Calculated properties

## Si(100)-(2×1), with one H on each dimer atom, then modified (H replaced by Cl: 6.8 per nm²), recoil ejection of SiCl from the surface, kick along the outward normal to the group SiCl as a whole, which has 3 Si-Si bonds to the surface and whose Si lies 1.94 Å below the highest atom, 1.18 nm² cell at 0 K, one trajectory after a recoil of 9.526 eV
r²SCAN molecular dynamics results
greatest force pulling the SiCl back: 4.79 eV/Å
rise of the SiCl at the greatest force: 1.17 Å
angle of its flight from the normal (as the SiCl comes clear): 31 degrees
kinetic energy of its lateral motion (as the SiCl comes clear): 0.18 eV
kinetic energy of its rotation and vibration (as the SiCl comes clear): 0.52 eV
kinetic energy of the slab (as the SiCl comes clear): 1.09 eV